DFT results

With HSE06, we obtain for a two-dimensional structure of TiSn$_2$Se$_6$ (uniaxial ε = +3% along the shortest lattice translation) an ionization energy of 6.3 eV. Calculations on a sheet of In2SeS (+3% biaxial strain in its plane) with PBE (remark: doubtful) yield an ionization energy of 6.1 eV.